Calculated properties

- Fe3Al4 [C2/m, No. 12]: hybrid DFT (HSE06) calculated band gap Eg 0.00 eV
- Ta2Ru [P4/mmm], (110) surface, 4.5 Å film: DFT (r2SCAN) calculated band gap Eg 0.00 eV
- Ta4AuC2As (11-20) [P-6m2, No. 187], 6.5-Å-thick slab: hybrid DFT (HSE06) calculated band gap Eg 0.00 eV
- Ti4NiGe3 [I4/mcm], (101) surface, 11.0 Å film: DFT (PBEsol) calculated band gap Eg 0.00 eV
- VPd [P4/nmm]: r2SCAN+D3(BJ)+SOC calculated band gap Eg 0.00 eV
- La3AgAl3Ge2 (10-10) [P-62m, No. 189], 18.9-Å-thick slab: hybrid DFT (HSE06) calculated band gap Eg 0.00 eV
- Ta2VO6 (11-20) [P-31m, No. 162], 5.2-Å-thick slab: hybrid DFT (HSE06) calculated band gap Eg 0.73 eV
- Rh2ZnIn5 [P42/m, No. 84]: HSE03 calculated band gap Eg 0.00 eV